Within r²SCAN, Hf impurity in the Σ5 (001) twist GB of fcc Rh (one solute atom per 0.72 nm²) (remark: not checked against measurements) is found to have a free-surface segregation energy from a substitutional site in bulk Rh (negative if bound) (solute at its most stable site on either fracture surface) of -0.37 eV.